Calculated properties

According to r²SCAN, an O atom (bonded to 1 In, 2 Ga and 1 Zn; 2.85 Å from the defect) at an O vacancy holding two H (charge +2; as one H on metal and a hydroxyl; the missing O was bonded to 1 In, 1 Ga and 1 Zn; nearest metals Zn at 1.9 Å, Ga at 2.0 Å, In at 2.5 Å, Ga at 2.7 Å and Ga at 3.1 Å) in non-crystalline InGaZnO4 (remark: not checked against measurements; a learned potential made the glass; without the cell's charged background, about 0.2 eV higher per unit of positive charge; with the core hole its sign may differ) has an initial-state oxygen 1s core-electron binding energy minus its mean value in the film without defects of -0.02 eV and an initial-state O 1s core-level shift (CLS) from the same atom's binding energy in the pristine structure of 0.05 eV.